Simulation summary

r2SCAN meta-GGA run on CaPtP (space group Pmc21) finished: lattice constant a = 4.354 Å, lattice constant b = 8.324 Å, lattice constant c = 6.531 Å
DFT (PBEsol) run on inverse spinel Mg₂TiO₄ (space group Imma), P_O (next to 3 Mg and 1 Ti), sublattice concentration 1/16 finished: lattice constant a = 5.992 Å, lattice constant b = 6.099 Å, lattice constant c = 8.614 Å, mean distance from the doped site to its 4 nearest neighbours = 2.416 Å, change in volume per atom = 5.020 %
r2SCAN meta-GGA run on monoclinic CaRhGe₂ (space group C2/m), Cu_Rh, sublattice concentration 1/8 finished: lattice constant a = 16.39 Å, lattice constant b = 8.865 Å, lattice constant c = 4.392 Å, mean distance from the doped site to its 5 nearest neighbours = 2.525 Å, change in volume per atom = -0.210 %
r2SCAN meta-GGA run on monoclinic RuIr₂Cu₂Al₄ (space group C2), Co_Ru, sublattice concentration 1/4 finished: lattice constant a = 5.695 Å, lattice constant b = 5.695 Å, lattice constant c = 9.118 Å, mean distance from the doped site to its 8 nearest neighbours = 2.417 Å, change in volume per atom = -0.947 %